Computed values

SevenNet-l3i5 (machine-learned potential) predicts that GaBr2I (space group P63/mmc, hexagonal) has a formation enthalpy of -0.4 eV/atom.

PET-MAD-S 1.6 (machine-learned potential) gives NaTlAs (space group C2/m, monoclinic) a formation enthalpy of -0.3 eV/atom.